We ran GGA-PBEsol on orthorhombic Rb3CuI2 (Immm) and found that its hole mass (harmonic mean over directions) is 2.052 m_e, its shear modulus (Hill average) is 4.79 GPa, its Young's modulus (Hill average) is 12.36 GPa, its Poisson's ratio (Hill average) is 0.290 and its longitudinal speed of sound in a polycrystal is 2.179 km/s.
When rhombohedral Al4BP5 (R3m) is calculated with GGA-PBEsol, the hole mass (harmonic mean over directions) is 0.337 m_e.
We ran GGA-PBEsol on rhombohedral TlInS2 (R3m) and found that its hole mass (harmonic mean over directions) is 0.326 m_e, its shear modulus (Hill average) is 24.79 GPa, its Young's modulus (Hill average) is 64.45 GPa, its elastic constant C11 is 87.81 GPa and its elastic constant C12 is 39.28 GPa.
We ran SG4 on rhombohedral SnHfO3 (R3m) and found that its hole mass (harmonic mean over directions) is 0.824 m_e.
When rhombohedral Au3TeSe3Br (R3m) is calculated with TASK, the hole mass (harmonic mean over directions) is 1.099 m_e.
When monoclinic BeZn2CdSeTe3 (Pm) is calculated with r2SCAN meta-GGA, the hole mass (harmonic mean over directions) is 0.282 m_e, the highest zone-centre vibration of the computed cell is 458.2 cm⁻¹ and the energy of mixing from BeZn3SeTe3 and BeCd3SeTe3 in the Amm2 structure is 15.56 meV/atom.
When rhombohedral CsSbSTe (R3m) is calculated with r2SCAN meta-GGA, the hole mass (harmonic mean over directions) is 0.593 m_e.
When monoclinic Cs2RbNbSe3Te (Cm) is calculated with HSE06 hybrid DFT (remark: doubtful), the hole mass (harmonic mean over directions) is 2.840 m_e.
When rhombohedral Fr4ZnAsP (R3m) is calculated with r2SCAN meta-GGA, the hole mass (harmonic mean over directions) is 1.041 m_e, the highest zone-centre vibration of the computed cell is 388.4 cm⁻¹ and the energy of mixing from Fr4ZnP2 and Fr4ZnAs2 in the R-3m structure is 0.547 meV/atom.
When monoclinic Na3ScP2O8 (C2/m) is calculated with r2SCAN meta-GGA, the hole mass (harmonic mean over directions) is 2.985 m_e.
When monoclinic Cs2Au2Zn2TeSe3 (Cm) is calculated with BEEF-vdW, the hole mass (harmonic mean over directions) is 0.740 m_e and the energy of mixing from CsAuZnSe2 and CsAuZnTe2 in the Cmme structure is 3.710 meV/atom.
When monoclinic GeSSe (Cc) is calculated with GGA-PBEsol (remark: doubtful), the hole mass (harmonic mean over directions) is 0.491 m_e.
We ran r2SCAN meta-GGA on cubic AlNbO4 (F-43m) (remark: doubtful) and found that its hole mass (harmonic mean over directions) is 2.347 m_e.
When rhombohedral Cd3MgS3Te (R3m) is calculated with GGA-PBEsol, the hole mass (harmonic mean over directions) is 0.323 m_e, the shear modulus (Hill average) is 15.96 GPa, the Young's modulus (Hill average) is 43.55 GPa, the elastic constant C11 is 79.02 GPa and the elastic constant C12 is 42.50 GPa.
We ran MS-B86bl on trigonal Ca3S2Se (P-3m1) and found that its hole mass (harmonic mean over directions) is 0.573 m_e.
We ran HISS on orthorhombic AuCNS (Pnnm) (remark: doubtful) and found that its hole mass (harmonic mean over directions) is 0.626 m_e.
We ran GGA-PBEsol on tetragonal AgLiAl2Se4 (I-4) (remark: doubtful) and found that its hole mass (harmonic mean over directions) is 1.450 m_e.
When monoclinic InAl2GaAs2Sb2 (Pm) is calculated with r2SCAN meta-GGA, the hole mass (harmonic mean over directions) is 0.165 m_e, the highest zone-centre vibration of the computed cell is 353.9 cm⁻¹ and the energy of mixing from InGa3As2Sb2 and InAl3As2Sb2 in the Pm structure is 2.862 meV/atom.
When tetragonal MgB2GeN4 (I-42m) is calculated with M11-L (remark: doubtful), the hole mass (harmonic mean over directions) is 0.729 m_e.
When trigonal Bi4P2Se3 (P-3m1) is calculated with r2SCAN+D3(BJ), the hole mass (harmonic mean over directions) is 0.237 m_e.
We ran GGA-PBEsol on NaGaGeO4 (I-4) and found that its hole mass (harmonic mean over directions) is 2.692 m_e, its shear modulus (Hill average) is 22.76 GPa, its Young's modulus (Hill average) is 58.80 GPa, its elastic constant C11 is 89.13 GPa and its elastic constant C12 is 31.87 GPa.
When rhombohedral SrMg2Sb2O8 (R-3) is calculated with AM05, the hole mass (harmonic mean over directions) is 2.555 m_e.
When CsKLi2Te2 (P-3m1) is calculated with PBEsol+D3(BJ), the hole mass (harmonic mean over directions) is 0.559 m_e.
When trigonal Ba2Cd2O2SeTe (P3m1) is calculated with r2SCAN+D3(BJ), the hole mass (harmonic mean over directions) is 0.390 m_e.